Computed values

PBEsol predicts that Sc2CaSnO6 (space group R3) has a lowest optical phonon at the zone centre (negative if imaginary) of 168.3 cm⁻¹, a mean electronic relative permittivity of 4.436, a long-wavelength refractive index (mean over directions) of 2.106 and a birefringence (extraordinary less ordinary index) of -0.072.